DFT results

[v2-sregTM] Nb3CoNi2Si3 (P3m1, No. 156), ε_biax = +1% in the (0001) plane, all other strains zero (remark: doubtful: the average over energy may be far from the value at the Fermi level itself, and can even change the other way): near-Fermi-level density of states (DOS, window half-width ≈ 0.2 eV) = 0.528 states/eV per atom
[DFT (r2SCAN)] Ta7V (Pmmm, No. 47), ε_biax = +1.6% in the (100) plane, all other strains zero: near-Fermi-level density of states (DOS, window half-width ≈ 0.2 eV) = 1.364 states/eV per atom, ⟨σ_∥⟩ (tension positive) = 6.538 GPa
[DFT-PBEsol] Mg2RhCuO6 (R3), +3% uniaxial strain along [11-20] (remark: doubtful: the average over energy may be far from the value at the Fermi level itself, and can even change the other way): near-Fermi-level density of states (DOS, window half-width ≈ 0.2 eV) = 0.666 states/eV per atom
[HSE06+D3(BJ)] Hf3SeTe5 (P3m1): near-Fermi-level density of states (DOS, window half-width ≈ 0.2 eV) = 0.136 states/eV per atom
[DFT-PBEsol] PtNi2 (P-3m1), on the lattice of CoNi2: near-Fermi-level density of states (DOS, window half-width ≈ 0.2 eV) = 1.374 states/eV per atom, ⟨v_F⟩ = 3.258 10⁵ m/s, spin polarization around the Fermi energy = -67.91 %, largest atomic spin magnetic moment = 0.641 μB, magnetocrystalline anisotropy energy (positive for an easy axis) = 0.173 meV/atom, magnetocrystalline anisotropy energy per unit volume (positive values favor an easy axis) = 2.671 MJ/m³
[DFT-PBEsol] Y2NiCu (P21/m): near-Fermi-level density of states (DOS, window half-width ≈ 0.2 eV) = 0.675 states/eV per atom
[rMS-RPBEl] HTT La2NiO4, +4.5% uniaxial deformation along [001] (remark: not the ground state): near-Fermi-level density of states (DOS, window half-width ≈ 0.2 eV) = 0.260 states/eV per atom, spin polarization around the Fermi energy = -71.06 %, largest atomic spin magnetic moment = 1.529 μB [measured: unstrained La2NiO4 (phase not stated): ordered moment 1.68 μB (for Ni, neutron diffraction)]
[DFT-PBEsol] NiAs-type scandium monotelluride (P63/mmc, No. 194), -0.8% uniaxial deformation along [11-20]: near-Fermi-level density of states (DOS, window half-width ≈ 0.2 eV) = 0.803 states/eV per atom, energy relative to the unstrained structure = 0.424 meV/atom, stress along the uniaxial loading direction (positive for tension) = -0.567 GPa
[r2SCAN+rVV10] Hf5Pd3 (P4/mmm, No. 123): near-Fermi-level density of states (DOS, window half-width ≈ 0.2 eV) = 0.714 states/eV per atom
[DFT-PBEsol] Ta4Re (I4/m, No. 87): near-Fermi-level density of states (DOS, window half-width ≈ 0.2 eV) = 0.794 states/eV per atom
[DFT (r2SCAN)] HfTi5Ga2O2 (Amm2, No. 38): near-Fermi-level density of states (DOS, window half-width ≈ 0.2 eV) = 0.603 states/eV per atom
[DFT (r2SCAN)] Mg2AgO6Br (R3, No. 146) (remark: doubtful: the cell's symmetry or starting geometry may have kept it from a lower structure): near-Fermi-level density of states (DOS, window half-width ≈ 0.2 eV) = 0.901 states/eV per atom
[DFT (r2SCAN)] chromium ditelluride (Pnnm, No. 58), under biaxial strain of +1% in the (001) plane (remark: not the ground state): near-Fermi-level density of states (DOS, window half-width ≈ 0.2 eV) = 0.555 states/eV per atom, largest atomic spin magnetic moment = 3.175 μB, energy relative to the unstrained structure = 1.902 meV/atom, ⟨σ_∥⟩ (tension positive) = 1.218 GPa
[DFT-PBEsol] Rh2CuAl4 (R-3m, No. 166): near-Fermi-level density of states (DOS, window half-width ≈ 0.2 eV) = 0.284 states/eV per atom
[DFT (r2SCAN)] PdCu2Sn4 (R-3m, No. 166): near-Fermi-level density of states (DOS, window half-width ≈ 0.2 eV) = 0.350 states/eV per atom
[mBEEF] zeta′-Au5Sn, under biaxial strain of +3% in the (0001) plane (remark: doubtful: the k-mesh, or the interpolation on it, may be too coarse): near-Fermi-level density of states (DOS, window half-width ≈ 0.2 eV) = 0.329 states/eV per atom
[TPSS] KCaTa2O6 (Cmmm, No. 65): near-Fermi-level density of states (DOS, window half-width ≈ 0.2 eV) = 0.170 states/eV per atom
[rVV10] Ti3Se2Te4 (P-3m1, No. 164), lattice parameters set to Zr3Se2Te4 values: near-Fermi-level density of states (DOS, window half-width ≈ 0.2 eV) = 0.640 states/eV per atom, G_VRH = 11.83 GPa, E_VRH = 27.97 GPa, single-crystal elastic constant C11 = 55.30 GPa, single-crystal elastic constant C12 = 8.24 GPa, single-crystal elastic constant C13 = 5.18 GPa
[WC] body-centered cubic niobium metal, -3% uniaxial deformation along [001]: near-Fermi-level density of states (DOS, window half-width ≈ 0.2 eV) = 1.568 states/eV per atom, ⟨v_F⟩ = 5.356 10⁵ m/s
[DFT-PBEsol] ScRuC2 (P4/nmm, No. 129), lattice parameters set to ScFeC2 values: near-Fermi-level density of states (DOS, window half-width ≈ 0.2 eV) = 0.468 states/eV per atom, G_VRH = 97.44 GPa, E_VRH = 268.9 GPa, single-crystal elastic constant C11 = 497.6 GPa, single-crystal elastic constant C12 = 386.4 GPa, single-crystal elastic constant C13 = 241.2 GPa
[DFT-PBEsol] AuGeSb (F-43m, No. 216), +2% uniaxial deformation along [110]: near-Fermi-level density of states (DOS, window half-width ≈ 0.2 eV) = 0.275 states/eV per atom, ⟨v_F⟩ = 7.691 10⁵ m/s, energy relative to the unstrained structure = 1.096 meV/atom, stress along the uniaxial loading direction (positive for tension) = 0.921 GPa
[DFT-PBEsol] Ta2Mo2CN3 (P3m1, No. 156), +0.5% uniaxial deformation along [0001]: near-Fermi-level density of states (DOS, window half-width ≈ 0.2 eV) = 0.317 states/eV per atom, energy relative to the unstrained structure = 0.556 meV/atom, stress along the uniaxial loading direction (positive for tension) = 3.599 GPa
[DFT (LDA)] Zr3S3Se2Te (P3m1, No. 156): near-Fermi-level density of states (DOS, window half-width ≈ 0.2 eV) = 0.196 states/eV per atom
[LDA (VWN)] Pd7Sb (Fm-3m, No. 225): near-Fermi-level density of states (DOS, window half-width ≈ 0.2 eV) = 1.228 states/eV per atom
[HSE12s] SmSnO (P4/nmm), on the lattice of LuSnO: near-Fermi-level density of states (DOS, window half-width ≈ 0.2 eV) = 0.170 states/eV per atom, spin polarization around the Fermi energy = -4.38 %, largest atomic spin magnetic moment = 4.884 μB
[hybrid DFT (HSE06)] dihafnium silicide (I4/mcm, No. 140), +3% [100] uniaxial strain, lateral dimensions fixed: near-Fermi-level density of states (DOS, window half-width ≈ 0.2 eV) = 0.244 states/eV per atom
[hybrid DFT (HSE06)] Sc4IrAg2Zn (R-3m, No. 166), under an applied pressure of 12 GPa: near-Fermi-level density of states (DOS, window half-width ≈ 0.2 eV) = 0.509 states/eV per atom
[LAK] β′-TiNi2Al, under biaxial strain of -1.6% in the (001) plane: near-Fermi-level density of states (DOS, window half-width ≈ 0.2 eV) = 0.822 states/eV per atom, ⟨v_F⟩ = 2.954 10⁵ m/s, energy relative to the unstrained structure = 2.644 meV/atom, ⟨σ_∥⟩ (tension positive) = -2.961 GPa
[hybrid DFT (HSE06)] TiCrP8 (C2, No. 5): near-Fermi-level density of states (DOS, window half-width ≈ 0.2 eV) = 0.190 states/eV per atom, spin polarization around the Fermi energy = -87.69 %, largest atomic spin magnetic moment = 2.038 μB
[AM05] Ag4Pb (R-3m, No. 166): near-Fermi-level density of states (DOS, window half-width ≈ 0.2 eV) = 0.280 states/eV per atom
[DFT (r2SCAN)] W2InC (P63/mmc, No. 194): near-Fermi-level density of states (DOS, window half-width ≈ 0.2 eV) = 0.614 states/eV per atom
[DFT (LDA)] HfTi3C3Si (R3m), +0.5% uniaxial strain along [0001]: near-Fermi-level density of states (DOS, window half-width ≈ 0.2 eV) = 0.300 states/eV per atom